Computed values

We ran G0W0@r2SCAN on Y2O2(SO4) (I-42m) and found that its least direct gap by G0W0 from r2SCAN is 8.13 eV and its excess of the least direct gap over the band gap by G0W0 from r2SCAN is 0.18 eV.
When RbScTe2 (R-3m) (start: r²SCAN) is calculated with G0W0@r2SCAN, the least direct gap by G0W0 from r2SCAN is 2.78 eV and the excess of the least direct gap over the band gap by G0W0 from r2SCAN is 0.62 eV.